DFT results

| Compound | Functional | Remark | Thermochemical threshold energy at 0 K [eV] |
|---|---|---|---|
| dipolar dissociation (DD) channel e⁻ + W(CF3)Cl5 → Cl⁻ + [W(CF3)Cl4]⁺ + e⁻ (gas phase) | ωB97M-V//ωB97X-D3(BJ) | not checked against measurements | 7.07 |